With r²SCAN, we obtain for an O atom (neighbours Ga at 1.88 Å (which has 4 O), Ga at 1.94 Å (4 O), Zn at 2.18 Å (4 O), In at 2.31 Å (5 O); 2.68 Å from the defect) at an O vacancy (charge +2; the missing O was bonded to 1 In, 2 Ga and 1 Zn; nearest metals In at 2.2 Å, Zn at 2.4 Å, Ga at 2.5 Å, Ga at 2.8 Å and In at 3.1 Å) in a-InGaZnO₄ (cooling rate 3 K/ps) (remark: such values missed their lab check; a learned potential made the glass) a ¹⁷O quadrupolar coupling constant C_Q of -3.67 MHz and a quadrupolar asymmetry parameter η_Q of 0.71.